amorphous SiO2 with 4.1 OH per nm², reaction Mo(CO)6 → Mo(CO)5* + CO at a full inhibitor layer of 2,2,6,6-tetramethyl-3,5-heptanedione (enol) (bound by Hthd + OH* → C11H19O2* + H2O; 1.4 per nm²), 1.45 nm² cell, gas at 10 Pa by transition-state theory on r²SCAN+rVV10 (remark: not checked against measurements; one patch of a glass that a learned potential made; the reference layer relaxed to a lower form; the separated products may be too high; the slab has a lower form; with estimated vibrations) => Arrhenius activation energy for product desorption into the gas phase at 250 °C 0.09 eV, log10(ν_des / s⁻¹) of the gaseous product at 250 °C 13.5, 250 °C desorption rate constant of the gaseous product, as log10(k/s⁻¹) 12.7